| Compound | Case | Method | Remark | Oxygen-17 quadrupolar coupling C_Q [MHz] |
|---|---|---|---|---|
| a-In-Zn-O (cation ratio In:Zn = 5:1) | O atom (bonded to 2 In and 2 Zn; 2.97 Å from the defect) at interstitial H (charge -1; as H on metal; nearest metals Zn at 1.7 Å, In at 2.0 Å, Zn at 2.5 Å, Zn at 3.2 Å and In at 3.3 Å) | HSE06 on r²SCAN geometries | such values missed their lab check; a learned potential made the glass; usually not the lowest form at this charge | 1.16 |
| a-Ga-Zn-O (cation ratio Ga:Zn = 1:5) | O atom (bonded to 4 Zn; 2.89 Å from the defect) at an O vacancy (charge 0; the missing O was bonded to 1 Ga and 2 Zn; nearest metals Ga at 1.5 Å, Zn at 1.5 Å, Zn at 1.8 Å, Ga at 3.1 Å and Zn at 3.2 Å) | LAK on r²SCAN geometries | such values missed their lab check; a learned potential made the glass | 3.08 |
| a-Ga-Zn-O (cation ratio Ga:Zn = 1:1) | O atom (bonded to 2 Ga and 1 Zn; 3.34 Å from the defect) at interstitial H (charge -1; as a hydroxyl; nearest metals Zn at 2.4 Å, Ga at 2.5 Å, Ga at 2.6 Å, Zn at 2.7 Å and Ga at 3.0 Å) | HSE06 on r²SCAN geometries | such values missed their lab check; a learned potential made the glass; metals trap two of the electrons; includes a lasting rearrangement of the glass | 4.66 |
| amorphous In-Ga-Zn oxide (In:Ga:Zn = 3:1:1) | O atom (bonded to 2 In and 1 Ga; 3.01 Å from the defect) at an O vacancy holding one H (charge +1; as H on metal; the missing O was bonded to 2 In and 2 Zn; nearest metals Zn at 1.9 Å, Zn at 1.9 Å, In at 2.1 Å, In at 2.5 Å and Zn at 3.7 Å) | LAK on r²SCAN geometries | such values missed their lab check; a learned potential made the glass | 4.51 |